compound	symmetry	theory	result
monoclinic Ba6PdAg2N	P21/c, No. 14	DFT (r2SCAN)	EFG tensor eigenvalue V_zz for Ag 3.16 ×10²¹ V/m²; η_Q(Ag) 0.67; EFG tensor eigenvalue V_zz for N 0.82 ×10²¹ V/m²; η_Q(N) 0.22; magnitude of the N quadrupole coupling constant 0.407 MHz; highest ν_NQR(N) 0.328 MHz
YPdSn	Pnma	DFT (r2SCAN)	C11 151 GPa; C12 50.3 GPa; C13 59.7 GPa; C22 169 GPa; C23 105 GPa; C33 165 GPa
monoclinic SrSi7N10	Pc, No. 7	r2SCAN shifted to the HSE06 gap	refractive index at 589 nm at 27° to the c axis 1.97; RI at 589 nm (along b) 1.97; refractive index at 589 nm in a direction 11° from the a axis 1.99
trigonal CaAgAu2Al2	P-3m1, No. 164	DFT (r2SCAN)	Fermi-level DOS including spin-orbit effects 0.34 per eV per atom
cubic Hf3Au	Pm-3n, No. 223	DFT (r2SCAN)	Bader partial charge averaged over Hf sites 0.78 e; Bader partial charge averaged over Au sites -2.34 e
orthorhombic YRh5As2	Immm, No. 71	DFT (r2SCAN)	4d orbital population per Y atom (occupied states) 1.9; DOS-weighted average of E − E_F over occupied Y 4d states -2.55 eV; 4d orbital population per Rh atom (occupied states) 8.2; DOS-weighted average of E − E_F over occupied Rh 4d states -2.56 eV; 4s orbital population per As atom (occupied states) 1.5; DOS-weighted average of E − E_F over occupied As 4s states -12.51 eV
tetragonal Zr3Co	I-42m, No. 121	DFT (r2SCAN)	EFG tensor eigenvalue V_zz for Co 4.61 ×10²¹ V/m²; η_Q(Co) 0.93; magnitude of the Co quadrupole coupling constant 46.8 MHz; highest ν_NQR(Co) 9.08 MHz
monoclinic NaMgIrH4	P21/m, No. 11	DFT (r2SCAN)	hole effective mass along [010] 0.24 mₑ; m* of holes at 4° from the a-axis 0.88 mₑ; hole effective mass at 4 degrees from the direction perpendicular to the ab plane 3.6 mₑ